Computed values

HSE06 gives Cu1 P1 Pt1 Se2 [Cmc2₁] an average volume per atom of 18.4 Å³ per atom.
r2SCAN gives NaClF6 [R-3] an elastic tensor component C44 of 13.41 GPa.
HSE06 gives Co1 Mo1 Ru4 [R3] (+0.8% biaxial strain in the (0001) plane) a theoretical band-gap energy of 0.00 eV.
PBEsol predicts that Sr3Ca3Pt3AgAu2 [C2] has a formation enthalpy of -0.68 eV/atom.